DFT results

At the LDA level, Sc₅GeSeS₄ (#12) (remark: doubtful: it includes the strain energy of another functional's geometry) shows a ΔE_mix vs. C2/m Sc₅GeSe₅ and C2/m Sc₅GeS₅ of -0.862 meV atom⁻¹.